PBEsol+SOC gives the (001) surface of Mn2Ge (space group I4/mmm) (12.3 Å film) a density of states within about 0.2 eV of the Fermi level of 0.911 states/eV per atom, a largest spin moment on one atom of 2.499 μB and a largest orbital moment on one atom, in size of 0.022 μB.